Calculated properties

We ran r2SCAN+rVV10 on the band of the antisymmetric deformation of CH3 bonded to Si (mixed with the antisymmetric deformation of CH3 bonded to N; 7 modes per cell) at the reacting site after the step SiMe3(NMe2) → SiMe3* + NMe2* on bare (110) surface of InP (simulation cell of 1.5 nm²) (remark: the product may have lower forms) and found that its lowest harmonic normal-mode frequency within the band is 1419 cm-1 and its harmonic vibrational frequency of the band's highest mode is 1453 cm-1.
When the band of the antisymmetric deformation of CH3 bonded to N (12 modes per cell) at the reacting site after the step O-SiMe3* + Sn(NMe2)4 → O-Sn(NMe2)3* + SiMe3(NMe2) (earlier: SiMe3(NMe2) binds at O-H and loses NMe2 as HNMe2) on (101) surface of α-cristobalite SiO₂ with 4.9 Q³ silanols/nm² (simulation cell of 1.6 nm²) is calculated with r2SCAN+rVV10 (remark: such values missed their lab check in r2SCAN+rVV10; the product may have lower forms), the lowest harmonic normal-mode frequency within the band is 1456 cm-1, the harmonic vibrational frequency of the band's highest mode is 1509 cm-1, the band position in the harmonic approximation with the electric vector perpendicular to the surface is 1488 cm-1 and the harmonic wavenumber for an electric field parallel to the surface is 1482 cm-1.
We ran r2SCAN+rVV10 on the band of the C-H stretch of CH3 bonded to N (the lower in wavenumber of 2 such; 2 modes per cell) at the reacting site before the step SiMe3* → SiMe2* + Me* (earlier: SiMe3(NMe2) dissociates at its bond to NMe2) on bare Ir(111) (1.0 nm² cell) (remark: such values missed their lab check in r2SCAN+rVV10) and found that its lowest harmonic normal-mode frequency within the band is 2832 cm-1 and its harmonic vibrational frequency of the band's highest mode is 2853 cm-1.
When the band of the bend of CH bonded to two C and Ru (mixed with the C-C stretch of CH bonded to two C and Ru; the 3rd highest in wavenumber of 6 such; 2 modes per cell) at the reacting site after the step O-H* + RuCp2 → O-Ru(C5H5)* + CpH on hydroxylated m-HfO₂(1̄11) with 2.3 terminal and 2.3 bridging OH groups per nm² (simulation cell of 1.3 nm²) is calculated with r2SCAN+rVV10 (remark: such values missed their lab check in r2SCAN+rVV10; the product may have lower forms), the lowest harmonic normal-mode frequency within the band is 1062 cm-1 and the harmonic vibrational frequency of the band's highest mode is 1073 cm-1.
When the band of the bend of CH bonded to two C and two Ta (mixed with the C-C stretch of CH bonded to two C and Ta; the 5th highest in wavenumber of 9 such; 2 modes per cell) at the reacting site after the step RuCp2 → Ru(C5H5)* + C5H5* on bare Ta(110) (1.2 nm² cell) is calculated with r2SCAN+rVV10 (remark: such values missed their lab check in r2SCAN+rVV10; the product may have lower forms), the lowest harmonic normal-mode frequency within the band is 956 cm-1 and the harmonic vibrational frequency of the band's highest mode is 960 cm-1.
When the band of the Ge-H stretch of GeH bonded to three Si (2 modes per cell) at the reacting site before the step H* + H* → H2(g) (at two top atoms that face each other across a trough (Ge-H and Ge-H)) on (110)-oriented Si with H surface termination (simulation cell of 1.3 nm²) is calculated with r2SCAN+rVV10, the lowest harmonic normal-mode frequency within the band is 2060 cm-1, the harmonic vibrational frequency of the band's highest mode is 2068 cm-1, the band position in the harmonic approximation with the electric vector perpendicular to the surface is 2068 cm-1 and the harmonic wavenumber for an electric field parallel to the surface is 2060 cm-1.
We ran r2SCAN+rVV10 on the band of the antisymmetric C-H stretch of CH3 bonded to Si (6 modes per cell) at the reacting site after the step S-H* + SiMe3(NMe2) → S-SiMe3* + HNMe2 on H₂S/zb-ZnS(110) (one molecule per top-layer Zn, 1/3 dissociated into SH and H) (simulation cell of 1.2 nm²) (remark: the product may have lower forms) and found that its lowest harmonic normal-mode frequency within the band is 3094 cm-1 and its harmonic vibrational frequency of the band's highest mode is 3114 cm-1.
We ran r2SCAN+rVV10 on the band of the antisymmetric C-H stretch of CH3 bonded to N (the highest in wavenumber of 3 such; 9 modes per cell) at the reacting site after the step Hf(NMe2)4 → Hf(NMe2)3* + NMe2* on ruthenium(0001) carrying a quarter monolayer of oxygen in hcp hollows, (2×2) (simulation cell of 1.0 nm²) (remark: such values missed their lab check in r2SCAN+rVV10; the product may have lower forms) and found that its lowest harmonic normal-mode frequency within the band is 3031 cm-1 and its harmonic vibrational frequency of the band's highest mode is 3127 cm-1.